Calculated properties

wurtzite gallium nitride in P6$_{3}$mc, hexagonal, substitutional Os impurity at the Ga site (Os$_{\mathrm{Ga}}$), charge 0, spin 1/2, about Cs symmetry, nucleus: Os with 4 N at 1.98 to 2.07 Å, part of the defect and with the most spin | DD-PBE0 on HSE06 geometries (remark: transition-metal guests' couplings missed their lab check; the orbital term is left out, and may be large; the isotropic part lacks core polarization) | ¹⁸⁹Os hyperfine anisotropy (A$_{∥}$ − A$_{iso}$)/2 90.5 MHz